Computed values

| formula | space group | theory | largest atomic moment [μB] | magnetisation [T] | size of the spin polarisation at Fermi level [%] | lead of parallel spins over the best other order [meV per magnetic atom] |
|---|---|---|---|---|---|---|
| ZrCrSi | Pnma, no. 62 | r2SCAN | 2.72 | 0.00 | 0.0 | -217 |